First-principles data

Q: What does DD-r²SCAN give for Ti on Si's site next to interstitial H in β-Si3N4 (P63/m) (net spin 1 μB at charge -2 and 0 μB at charge -3, in a metastable form at charge -2) (remark: a lower electronic state was found; the pair isn't bound at some charges; such barriers missed their lab check, and real ones can be far lower)?
A: The height of the crossing point above the initial-state minimum in the configuration coordinate diagram, electron capture at q = -2 is 0.04 eV and the ΔEb for e⁻ capture (Marcus), initial charge state -2 is 0.04 eV.

Task: estimate the DD-r²SCAN result for an Al-on-Si substitution neighboring Si on the C site in 4H-SiC (on the quasi-cubic site of C and the quasi-cubic site of Si, net spin 0 μB at charge +1 and 1 μB at charge 0) (remark: such barriers missed their lab check, and real ones can be far lower).
Answer: classical hole trapping barrier from configuration-coordinate potential energy curves, defect charge 0 before capture 0.09 eV and Eb (Marcus), hole capture, q = 0 0.05 eV

Q: What does HSE give for a B-on-Al substitution neighboring a N vacancy in wurtzite AlN (P6_3mc) (total spin moment of 1 μB in the 0 charge state and 0 μB in the -1 charge state) (remark: a lower electronic state was found; one vibration describes it poorly; such barriers missed their lab check, and real ones can be far lower)?
A: The height of the crossing point above the initial-state minimum in the configuration coordinate diagram, electron capture at q = 0 is 0.16 eV, the ΔEb for e⁻ capture (Marcus), initial charge state 0 is 0.08 eV and the Eb (Marcus), hole capture, q = -1 is 1.61 eV.

Q: What does DD-r²SCAN give for Li on Ga's site next to interstitial H in β-Ga2O3 (C2/m) (on the Ga site with 4 O neighbours at a mean 1.84 Å, net spin 1 μB at charge 0 and 0 μB at charge -1) (remark: the host also self-traps holes; from an extrapolated curve; such barriers missed their lab check, and real ones can be far lower)?
A: The classical hole trapping barrier from configuration-coordinate potential energy curves, defect charge -1 before capture is 0.17 eV.

Q: What does DD-r²SCAN give for a Si-on-Hf substitution neighboring a W-on-Hf substitution in baddeleyite-type HfO2 (total magnetic moment 2 μB for q = 0 and 1 μB for q = -1, metastable configuration at q = -1) (remark: from an extrapolated curve; such barriers missed their lab check, and real ones can be far lower)?
A: The height of the crossing point above the initial-state minimum in the configuration coordinate diagram, electron capture at q = 0 is 0.00 eV.

Q: What does HISS give for a Be-on-Al substitution in sapphire (Al2O3) (total spin moment of 1 μB in the 0 charge state and 0 μB in the -1 charge state) (remark: from an extrapolated curve; such barriers missed their lab check, and real ones can be far lower)?
A: The classical hole trapping barrier from configuration-coordinate potential energy curves, defect charge -1 before capture is 0.01 eV.

Task: estimate the HISS result for a Sr-on-Zr substitution in baddeleyite (ZrO2) (total magnetic moment 0 μB for q = 0 and 1 μB for q = -1, metastable configuration at q = -1) (remark: one charge is never the lowest (negative U); the carrier changes its orbital on the way; one vibration describes it poorly; the host also self-traps holes; such barriers missed their lab check, and real ones can be far lower).
Answer: classical hole trapping barrier from configuration-coordinate potential energy curves, defect charge -1 before capture 0.98 eV

Q: What does r²SCAN give for an O-on-N substitution neighboring a Ga vacancy in hexagonal GaN (total spin moment of 1 μB in the +1 charge state and 2 μB in the 0 charge state) (remark: the spin is unsure; may be a broken-symmetry spin state; such barriers missed their lab check, and real ones can be far lower)?
A: The height of the crossing point above the initial-state minimum in the configuration coordinate diagram, electron capture at q = +1 is 2.32 eV, the ΔEb for e⁻ capture (Marcus), initial charge state +1 is 2.32 eV, the classical hole trapping barrier from configuration-coordinate potential energy curves, defect charge 0 before capture is 0.01 eV and the Eb (Marcus), hole capture, q = 0 is 0.01 eV.